Computed values

[r2SCAN] a-GaZnO (Ga:Zn = 1:1), Ga atom (bonded to 6 O; to 5 O without the defect; 3.26 Å from the defect) at an O vacancy (charge +2; the missing O was bonded to 2 Ga and 1 Zn; nearest metals Zn at 1.6 Å, Ga at 2.2 Å, Ga at 2.6 Å, Zn at 3.2 Å and Ga at 3.3 Å) (remark: not checked against measurements; a learned potential made the glass; includes a lasting rearrangement of the glass; without the cell's charged background, about 0.2 eV higher per unit of positive charge; with the core hole its sign may differ): ΔEB(Ga 1s, initial state) with respect to the pristine-film Ga average = -0.34 eV, Ga 1s binding energy shift in the initial-state approximation, relative to the same atom without the defect = -0.42 eV
[r2SCAN] low-density amorphous structure of InGaZnO4 at 5.24 grams per cubic centimetre, Ga atom (bonded to 4 O; 3.20 Å from the defect) at an O vacancy with one H 2.6 Å away (charge -1; as H on metal; the missing O was bonded to 2 In and 2 Zn; the metals nearest to the vacant site are In at 1.6 Å, In at 2.0 Å, Zn at 2.2 Å, Zn at 2.3 Å and Ga at 3.4 Å) (remark: not checked against measurements; a learned potential made the glass; metals trap two of the electrons, and in HSE06 such forms are almost never as stable as charge +1; without the cell's charged background, about 0.2 eV higher per unit of positive charge; with the core hole its sign may differ): ΔEB(Ga 1s, initial state) with respect to the pristine-film Ga average = 0.02 eV, Ga 1s binding energy shift in the initial-state approximation, relative to the same atom without the defect = 0.22 eV